Calculated properties

According to DFT (PBE), Ti8Si5Ge3 in C2/m (-1% biaxial strain parallel to (100)) has a unit cell dimension a of 8.898 Å, a cell parameter along the b axis of 7.255 Å, a c lattice constant of 8.338 Å, a mass density of 5.068 g/cm3, a ⟨dNN⟩ of 2.610 Å and a shortest bond length from Ti to its first coordination sphere of 2.584 Å.
At the DFT (PBE) level, TaVS5 in I4mm (at 1.5 GPa) shows an average DOS within approximately ±0.2 eV of the Fermi level of 0.557 states/eV per atom.
According to PBE+U, SrCrSiO5 in C2/c has an enthalpy of formation of -2.88 eV/atom.
According to PET-MAD-S 1.6 (machine-learned potential), Ti3AlGe2 in P63/mmc has a lowest zone-center optical phonon frequency (negative if imaginary) of 63.40 cm^-1.
At the DFT-LDA level, a nanosheet of W2S3Se (+3% uniaxial strain along the shortest lattice vector) shows a transverse in-plane strain ε_trans of -0.632 %.
According to DFT (PBEsol), forsterite (Mg2SiO4) (-4.5% [100] uniaxial strain, lateral dimensions fixed) has a ⟨dNN⟩ of 1.747 Å, a shortest bond length from Mg to its first coordination sphere of 1.983 Å and a largest Mg–ligand distance in the first coordination shell of 2.180 Å.
According to DFT (PBEsol), HfNbSiGe in Pmm2 (at the lattice parameters of TiNbSiGe) has an average DOS within approximately ±0.2 eV of the Fermi level of 0.450 states/eV per atom.
According to DFT (PBE), Rb4STe in R-3m has an enthalpy of formation of -1.00 eV/atom.
At the DFT (PBEsol) level, GeSi4C5 in R3m shows an atomic volume of 10.7 Å3/atom.
According to PBEsol+D3(BJ), a nanosheet of P2O3 has an IP of 6.36 eV.
At the LAK level, MgMnF4 in Cmmm shows a largest single-site spin moment (m_max) of 4.617 Bohr magnetons.
At the DFT (PBEsol) level, Sn5Ge3Si4 in P3m1 (under uniaxial strain of -3% in the [1-100] direction) shows a uniaxial stress (+ tensile, − compressive) of -2.141 GPa.
According to DFT (PBEsol), Pr2CuO4 in I4/mmm ([100], [001] shear strain component = +1.2%) has a ⟨dNN⟩ of 2.156 Å, a shortest bond length from O to its first coordination sphere of 1.955 Å and a largest O–ligand distance in the first coordination shell of 2.314 Å.
At the DFT (r2SCAN) level, InGa4AlSb6 in Cm (+1.5% biaxial strain parallel to (001)) shows an atomic volume of 30.6 Å3/atom.
According to PBE+D3(BJ), Ca2N in R-3m has an average DOS within approximately ±0.2 eV of the Fermi level of 0.317 states/eV per atom and a mean Fermi speed of 4.373 10⁵ m/s.
According to PBE+U, fresnoite-type Rb2V3O8 has a unit cell dimension a of 9.055 Å and a c lattice constant of 5.803 Å.
At the HSE06@PBE level, Ge2WO5 in C2/m shows a calculated energy gap of 3.80 eV.
According to rev-vdW-DF2, CrB4 in Pnnm has an average DOS within approximately ±0.4 eV of the Fermi level of 0.125 states/eV per atom.
At the DFT (r2SCAN) level, YAlN2 in R-3m shows a calculated smallest valence-to-conduction band gap at the same k-point of 2.587 eV.
At the MACE-MPA-0 (machine-learned potential) level, Ta2CN in Pmmm shows an atomic volume of 11.1 Å3/atom.
At the DFT (PBE) level, CrFePt2P2 in P-62m shows an atomic volume of 14.0 Å3/atom.
According to PBE+D3(BJ), CdZnS2 in P3m1 (under uniaxial strain of -3.6% in the [1-100] direction) has an atomic volume of 22.2 Å3/atom.
At the DFT (PBE) level, ZrNbCN in P4/mmm shows an enthalpy of formation of -1.05 eV/atom.
According to PET-OMat-S (machine-learned potential), Fe5Ni3Pt2 in R-3m has a lowest zone-center optical phonon frequency (negative if imaginary) of -87.54 cm^-1.